First-principles data

We ran HSE06 hybrid DFT on In8P3Sb5 (Cm) (Cm order with 46% unlike pairs) (remark: doubtful: it includes the strain energy of another functional's geometry) and found that its relative energy vs. the Cm ordering with 54% heteroatomic pairs is 15.46 meV atom⁻¹. When GaSc₂YN₄ (P1, #1) (Cm ordered phase, 46% dissimilar pairs) is calculated with r2SCAN meta-GGA, the relative energy vs. the Cm ordering with 54% heteroatomic pairs is 21.04 meV atom⁻¹.